Simulation summary

BaSi/Si(111) Schottky contact, with segregated S by r2SCAN with HSE06 band edges (remark: this method failed its lab check) -> electron barrier height 0.64 eV, hole barrier height 0.48 eV
La₂Sn₅/BAs(001) Schottky contact by r2SCAN with HSE06 band edges (remark: this method failed its lab check) -> electron barrier height 1.16 eV, hole barrier height 0.60 eV
Be5Au on SiGe(001) by r2SCAN with HSE06 band edges (remark: this method failed its lab check) -> electron barrier height 0.76 eV, hole barrier height 0.28 eV
Pd₇Se₄(100)/ZnGeP₂(100) interface by r2SCAN+rVV10 with HSE06 band edges (remark: this method failed a lab check: a barrier's change between two metals on one substrate) -> electron barrier height 1.16 eV, hole barrier height 0.71 eV
OsB₂/GaN(101̄0) Schottky contact by r2SCAN with HSE06 band edges (remark: this method failed its lab check) -> electron barrier height 0.58 eV, hole barrier height 2.57 eV
TaC(100)/RbLaSe₂(0001) interface by r2SCAN+rVV10 with HSE06 band edges (remark: this method failed a lab check: a barrier's change between two metals on one substrate) -> electron barrier height 2.70 eV, hole barrier height 0.17 eV
CeO₂(111) (fluorite type)/In(101) interface by r2SCAN+rVV10 with HSE06 band edges -> electron barrier height 0.81 eV
NbGe2 on GaAs(001) by r2SCAN with HSE06 band edges (remark: this method failed a lab check: a barrier's change between two contacts on one III–V crystal; this method failed a lab check: a barrier's change between two nitrides or other such compounds on Si or Ge) -> electron barrier height 0.71 eV, hole barrier height 0.52 eV
Li₂SiO₃(100) (lithium metasilicate type)/Cu(111) interface by r2SCAN+rVV10 with HSE06 band edges -> electron barrier height 3.56 eV
Pt3Zn on Ge(001) by r2SCAN with HSE06 band edges (remark: this method failed its lab check) -> electron barrier height 0.65 eV, hole barrier height 0.01 eV
Sr-ended SrZrO₃(101) (orthorhombic perovskite type)/Ni(111) interface by r2SCAN+rVV10 with HSE06 band edges -> electron barrier height 2.05 eV
P63/m Nb3S4(10-10) on Cmc21 Si2N2O(110) by r2SCAN+rVV10 with HSE06 band edges (remark: this method failed a lab check: a barrier's change between two metals on one substrate) -> electron barrier height 4.02 eV, hole barrier height 2.63 eV